Computed values

InGa2Al2Sb5 in Cm, (010) surface, 4.4 Å film by optPBE-vdW -> ionization potential 5.09 eV
scandium hafnium telluride ScHf₃Te₈ in C2/m, neutral N at an interstitial site, 24-atom cell, from the pure elements by r²SCAN+D3(BJ) (remark: doubtful) -> defect formation energy 0.56 eV
intermetallic IrRh₂Pt in P4/mmm, Au substituting for Rh, 1 in 16 by HISS -> density of states within about 0.4 eV of the Fermi level 0.757 states/eV per atom
tantalum silicide Ta₂Si in I4/mcm, Sn substituting for Si, 1 in 8 by PET-MAD-S 1.6 (machine-learned potential) -> substitution energy 3.06 eV